We ran DFT-PBEsol on B diffusion along the Σ13 symmetric tilt grain boundary of bcc Mo with boundary plane (431) and tilt axis [-111] (remark: the same calculation in r2SCAN missed its lab check) and found that its substitutional boron energy relative to the most stable boron state there is 1.03 eV and its relative stability of the B interstitial (energy above the lowest-energy B state there) is 0.00 eV.